Si dangling bond (three O back bonds) near the SiO<sub>2</sub>/Si(001) interface (model 2), 2.6 Å into the amorphous SiO2 from interface 1, total charge 0, reaction: Si• + H2O → Si-OH + H by HISS + transition-state theory with a kT/h prefactor (remark: one path at one site in one model; the bonds that change differ from those named; the products have a lower arrangement; not checked against measurements) → base-10 logarithm of the reverse rate constant (s⁻¹) including zero-point energy at 125 °C -2.7, base-10 logarithm of the reverse rate constant (s⁻¹) including zero-point energy at 400 °C 3.9
oxygen vacancy near the Al<sub>2</sub>SiO<sub>5</sub>/GaN(0001) interface, 0.8 Å into the amorphous Al2SiO5 from interface 1, the Ga face, (0001), of GaN against Al2SiO5, total charge 0, reaction: the O vacancy + H2 → 2 H on its cations by HISS + transition-state theory with a kT/h prefactor (remark: one path at one site in one model; not checked against measurements) → base-10 logarithm of the reverse rate constant (s⁻¹) including zero-point energy at 125 °C -2.8, base-10 logarithm of the reverse rate constant (s⁻¹) including zero-point energy at 400 °C 3.8
threefold-coordinated Si with two O and one Ge neighbours near the SiO<sub>2</sub>/Ge(001) interface, 1.1 Å into the amorphous SiO2 from interface 2, total charge 0, reaction: Si• + HCl → Si-Cl + H by LC-ωPBE + transition-state theory with a kT/h prefactor (remark: one path at one site in one model; the products have a lower arrangement; not checked against measurements) → base-10 logarithm of the reverse rate constant (s⁻¹) including zero-point energy at 125 °C 8.6, base-10 logarithm of the reverse rate constant (s⁻¹) including zero-point energy at 400 °C 10.6
N vacancy near the interface of pseudomorphic Al<sub>0.25</sub>Ga<sub>0.75</sub>N on GaN(0001), 1.6 Å into the GaN from interface 1, the Ga face, (0001), of GaN against Al0.25Ga0.75N, total charge +1, reaction: the N vacancy + H2 → 2 H on its cations by HISS + transition-state theory with a kT/h prefactor (remark: one path at one site in one model; not checked against measurements) → base-10 logarithm of the reverse rate constant (s⁻¹) including zero-point energy at 125 °C -14.6, base-10 logarithm of the reverse rate constant (s⁻¹) including zero-point energy at 400 °C -3.1
oxygen vacancy (V_O) in the vicinity of the Si<sub>4</sub>O<sub>5</sub>N<sub>2</sub>/Si(001) interface, 0.8 Å into the amorphous Si4O5N2 from interface 1, total charge 0, reaction: among the atoms of Si-Si + HF, a step that breaks F-H and forms Si-F and Si-H by HISS + transition-state theory with a kT/h prefactor (remark: one path at one site in one model; a more direct path may be much lower; an end point may not be fully relaxed; may include a change elsewhere in the stack; more than one step, with one saddle converged; the products have a lower arrangement; not checked against measurements) → base-10 logarithm of the reverse rate constant (s⁻¹) including zero-point energy at 125 °C -30.3, base-10 logarithm of the reverse rate constant (s⁻¹) including zero-point energy at 400 °C -12.4
dangling-bond center P2O≡In• near the interface between HfO<sub>2</sub> and an In-terminated InP(001) substrate, 0.9 Å into the InP from interface 2, the lower cation-terminated (001) face of InP against HfO2, total charge 0, reaction: In-H → bare In + H in a nearby bond by HSE06 + transition-state theory with a kT/h prefactor (remark: one path at one site in one model; the atom ends bonded to another, not bare; the bonds that change differ from those named; the products have a lower arrangement; not checked against measurements) → base-10 logarithm of the reverse rate constant (s⁻¹) including zero-point energy at 125 °C 2.9, base-10 logarithm of the reverse rate constant (s⁻¹) including zero-point energy at 400 °C 7.2
normal Si–Si bond in the vicinity of the Si<sub>0.5</sub>Ge<sub>0.5</sub>(001)/SiO<sub>2</sub> interface (Si<sub>0.5</sub>Ge<sub>0.5</sub> at the in-plane lattice constant of Si), 1.6 Å into the Si0.5Ge0.5 from interface 1, total charge 0, reaction: Si-Si + NH3 → Si-NH2 + H-Si by r2SCAN + transition-state theory with a kT/h prefactor (remark: one path at one site in one model; an end point may not be fully relaxed; not checked against measurements) → base-10 logarithm of the reverse rate constant (s⁻¹) including zero-point energy at 125 °C -8.1, base-10 logarithm of the reverse rate constant (s⁻¹) including zero-point energy at 400 °C 0.7
dangling bond on a Si atom with two Si-Ge bonds and one Si-O bond near the interface of a HfO<sub>2</sub>/SiO<sub>2</sub> gate stack on Si<sub>0.75</sub>Ge<sub>0.25</sub>(001) pseudomorphically strained to Si, 0.4 Å into the Si0.75Ge0.25 from interface 4, the lower (001) face of Si0.75Ge0.25 against SiO2, total charge 0, reaction: Si-H + H2S → Si-SH + H2 by HSE06 + transition-state theory with a kT/h prefactor (remark: one path at one site in one model; more than one step, with one saddle converged; the products have a lower arrangement; not checked against measurements) → base-10 logarithm of the reverse rate constant (s⁻¹) including zero-point energy at 125 °C -1.0, base-10 logarithm of the reverse rate constant (s⁻¹) including zero-point energy at 400 °C 4.9
a regular Si-O bond near the interface of HfO2/SiO2 on Si(110), 1.0 Å into the amorphous SiO2 from interface 1, the upper (110) face of Si against SiO2, total charge 0, reaction: among the atoms of Si-O + H2, a step that breaks H-H and forms O-H and Si-H by HSE06 + transition-state theory with a kT/h prefactor (remark: one path at one site in one model; a more direct path may be much lower; may include a change elsewhere in the stack; not checked against measurements) → base-10 logarithm of the reverse rate constant (s⁻¹) including zero-point energy at 125 °C 7.8, base-10 logarithm of the reverse rate constant (s⁻¹) including zero-point energy at 400 °C 10.1
Si dangling bond with three Si back-bonds in the near-interface region of Si(001) covered by HfO<sub>2</sub>, 0.6 Å into the Si from interface 1, the upper (001) face of Si against HfO2, total charge +1, reaction: Si-H → bare Si + H in a nearby bond by r2SCAN + transition-state theory with a kT/h prefactor (remark: one path at one site in one model; the same calculation in HSE06 missed its lab check) → base-10 logarithm of the reverse rate constant (s⁻¹) including zero-point energy at 125 °C 1.8, base-10 logarithm of the reverse rate constant (s⁻¹) including zero-point energy at 400 °C 6.6
oxygen vacancy (V_O) in the vicinity of the GeO<sub>2</sub>/Ge(001) interface, 0.6 Å into the amorphous GeO2 from interface 1, total charge 0, reaction: among the atoms of Ge-Ge + NH3, a step that breaks N-H and forms Ge-H by HISS + transition-state theory with a kT/h prefactor (remark: one path at one site in one model; a more direct path may be much lower; an end point may not be fully relaxed; not checked against measurements) → base-10 logarithm of the reverse rate constant (s⁻¹) including zero-point energy at 125 °C 7.9, base-10 logarithm of the reverse rate constant (s⁻¹) including zero-point energy at 400 °C 10.2
vacant O site near the boundary between HfO<sub>2</sub>/SiO<sub>2</sub> and a Si<sub>0.5</sub>Ge<sub>0.5</sub>(001) layer constrained to the in-plane Si lattice constant, 0.3 Å into the Si0.5Ge0.5 from interface 1, the upper (001) face of Si0.5Ge0.5 against SiO2, total charge 0, reaction: Si-Si + HF → Si-F + H-Si by r2SCAN+rVV10 + transition-state theory with a kT/h prefactor (remark: one path at one site in one model; an end point may not be fully relaxed; more than one step, with one saddle converged; not checked against measurements) → base-10 logarithm of the reverse rate constant (s⁻¹) including zero-point energy at 125 °C -8.3, base-10 logarithm of the reverse rate constant (s⁻¹) including zero-point energy at 400 °C 0.6
nitrogen vacancy near the Al<sub>2</sub>O<sub>3</sub>/Al<sub>0.25</sub>Ga<sub>0.75</sub>N(0001) interface, 0.9 Å into the Al0.25Ga0.75N from interface 2, the N face, (000-1), of Al0.25Ga0.75N against Al2O3, total charge +2, reaction: H in the N vacancy → the vacancy + H on a nearby anion by HISS + transition-state theory with a kT/h prefactor (remark: one path at one site in one model; the products have a lower arrangement; not checked against measurements) → base-10 logarithm of the reverse rate constant (s⁻¹) including zero-point energy at 125 °C 9.5, base-10 logarithm of the reverse rate constant (s⁻¹) including zero-point energy at 400 °C 11.1
an O vacancy near the interface of amorphous SiO2 on amorphous InGaZnO4, 0.8 Å into the amorphous InGaZnO4 from interface 1, total charge +2, reaction: among the atoms of H in the O vacancy + H on a nearby anion, a step that breaks Zn-O, Zn-O, O-H and Si-H and forms Ga-O, Zn-O, Zn-O, O-H and Si-H by HSE06 + transition-state theory with a kT/h prefactor (remark: one path at one site in one model; a more direct path may be much lower; may include a change elsewhere in the stack; only one step of a longer route, starting from an intermediate; not checked against measurements) → base-10 logarithm of the reverse rate constant (s⁻¹) including zero-point energy at 125 °C 2.9, base-10 logarithm of the reverse rate constant (s⁻¹) including zero-point energy at 400 °C 7.2
threefold-coordinated Ga atom with one dangling bond and three As neighbours, near the interface between HfO<sub>2</sub> and GaAs(110), 1.0 Å into the GaAs from interface 1, the upper (110) face of GaAs against HfO2, total charge 0, reaction: Ga• + H2O → Ga-OH + H by LC-ωPBE + transition-state theory with a kT/h prefactor (remark: one path at one site in one model; the released atom ends up bonded, not free; may include a change elsewhere in the stack; not checked against measurements) → base-10 logarithm of the reverse rate constant (s⁻¹) including zero-point energy at 125 °C 0.1, base-10 logarithm of the reverse rate constant (s⁻¹) including zero-point energy at 400 °C 5.5
missing oxygen atom near the interface of o-Hf<sub>0.5</sub>Zr<sub>0.5</sub>O<sub>2</sub>(100) on a-SiO<sub>2</sub>, 1.8 Å into the amorphous SiO2 from interface 1, total charge 0, reaction: Si-Si + HF → Si-F + H-Si by HSE06 + transition-state theory with a kT/h prefactor (remark: one path at one site in one model; an end point may not be fully relaxed; may include a change elsewhere in the stack; the path dips below its end; the products have a lower arrangement; not checked against measurements) → base-10 logarithm of the reverse rate constant (s⁻¹) including zero-point energy at 125 °C -9.0, base-10 logarithm of the reverse rate constant (s⁻¹) including zero-point energy at 400 °C 0.2
dangling-bond center P2O≡In• near the interface between Al<sub>2</sub>O<sub>3</sub> and an In-terminated InP(001) substrate, 0.4 Å into the InP from interface 2, the lower cation-terminated (001) face of InP against Al2O3, total charge 0, reaction: In-H → H in one of that atom's back bonds by HISS + transition-state theory with a kT/h prefactor (remark: one path at one site in one model; the bonds that change differ from those named; the products have a lower arrangement; not checked against measurements) → base-10 logarithm of the reverse rate constant (s⁻¹) including zero-point energy at 125 °C 3.3, base-10 logarithm of the reverse rate constant (s⁻¹) including zero-point energy at 400 °C 7.5
Ge DB with Ge_2O backbonding near the Al<sub>2</sub>O<sub>3</sub>/Ge(001) interface, 0.3 Å into the Ge from interface 2, the lower (001) face of Ge against Al2O3, total charge 0, reaction: Ge-H + HF → Ge-F + H2 by RPBE + transition-state theory with a kT/h prefactor (remark: one path at one site in one model; the products have a lower arrangement; not checked against measurements) → base-10 logarithm of the reverse rate constant (s⁻¹) including zero-point energy at 125 °C 6.5, base-10 logarithm of the reverse rate constant (s⁻¹) including zero-point energy at 400 °C 9.3
vacant O site near the amorphous SiO<sub>2</sub>/monolayer MoS<sub>2</sub> interface, 4.5 Å into the amorphous SiO2 from interface 1, total charge 0, reaction: Si-Si + a free H atom → Si• + H-Si, or a bridge of H by LC-ωPBE + transition-state theory with a kT/h prefactor (remark: one path at one site in one model; may include a change elsewhere in the stack; not checked against measurements) → base-10 logarithm of the reverse rate constant (s⁻¹) including zero-point energy at 125 °C 5.1, base-10 logarithm of the reverse rate constant (s⁻¹) including zero-point energy at 400 °C 8.5
V_O defect in the interface region of a-Al<sub>2</sub>O<sub>3</sub> on a-SiO<sub>2</sub>, 6.1 Å into the amorphous SiO2 from interface 1, total charge 0, reaction: among the atoms of Si-Si + HF, a step that breaks F-H and forms Si-H and Si-F by RPBE + transition-state theory with a kT/h prefactor (remark: one path at one site in one model; a more direct path may be much lower; may include a change elsewhere in the stack; not checked against measurements) → base-10 logarithm of the reverse rate constant (s⁻¹) including zero-point energy at 125 °C -36.4, base-10 logarithm of the reverse rate constant (s⁻¹) including zero-point energy at 400 °C -16.0
O vacancy near the interface of SiO<sub>2</sub> on Si<sub>0.75</sub>Ge<sub>0.25</sub>(001) at the in-plane lattice constant of Si, 5.7 Å into the amorphous SiO2 from interface 1, total charge 0, reaction: Si-Si + HF → Si-F + H-Si by RPBE + transition-state theory with a kT/h prefactor (remark: one path at one site in one model; not checked against measurements) → base-10 logarithm of the reverse rate constant (s⁻¹) including zero-point energy at 125 °C -24.8, base-10 logarithm of the reverse rate constant (s⁻¹) including zero-point energy at 400 °C -9.2
an O vacancy near the interface of orthorhombic Hf0.5Zr0.5O2(100) on amorphous Al2O3, 2.3 Å into the amorphous Al2O3 from interface 1, total charge +1, reaction: H in the O vacancy → the vacancy + H on a nearby anion by HISS + transition-state theory with a kT/h prefactor (remark: one path at one site in one model; the products have a lower arrangement; not checked against measurements) → base-10 logarithm of the reverse rate constant (s⁻¹) including zero-point energy at 125 °C 1.3, base-10 logarithm of the reverse rate constant (s⁻¹) including zero-point energy at 400 °C 6.3
Si dangling bond with three Si back-bonds in the near-interface region of Si(001) covered by Si<sub>2</sub>N<sub>2</sub>O, 1.0 Å into the Si from interface 2, total charge 0, reaction: Si• + H2O → Si-OH + H by HSE06 + transition-state theory with a kT/h prefactor (remark: one path at one site in one model; the bonds that change differ from those named; the released atom ends up bonded, not free; not checked against measurements) → base-10 logarithm of the reverse rate constant (s⁻¹) including zero-point energy at 125 °C -2.1, base-10 logarithm of the reverse rate constant (s⁻¹) including zero-point energy at 400 °C 4.3